gurimite (barium orthovanadate)
functional: r2SCAN meta-GGA
energy of formation: -3.15 eV/atom

Ba3Fe3TaSi2O14 (P321)
functional: r2SCAN meta-GGA
remark: the magnetic order is undecided
largest atomic moment: 3.71 μB
magnetisation: 0.17 T
lead of parallel spins over the best other order: -28 meV per magnetic atom

rhombohedral Mg2IrCu3 (R-3m), (10-14)-oriented surface
functional: r2SCAN meta-GGA
surface energy: 1.61 J/m2

tetragonal Dy2CO (I4_1/amd)
functional: r2SCAN meta-GGA
bulk modulus: 145 GPa

monoclinic Sr2InNbO6 (P2_1/c)
functional: HSE06 hybrid DFT
lattice thermal conductivity in its best direction at 300 K by the Boltzmann equation in HSE06: 3.82 W/(m K)

ScZr4N5 (I4/m)
functional: r2SCAN with the coupling to phonons
Sommerfeld coefficient γ in r2SCAN, with any correction for spin-orbit coupling: 11.35 mJ/(mol K²)

SrPd2Zn9 (I41/amd)
functional: Meep, on r2SCAN
wire-grid extinction ratio at 365 nm: 23.5 dB
wire-grid transmittance at 365 nm: 67 %

orthorhombic CaPdIn (Pnma)
functional: anisotropic Eliashberg theory in r2SCAN
superconducting temperature by anisotropic Eliashberg theory in r2SCAN, with any correction for spin-orbit coupling: 0.0 K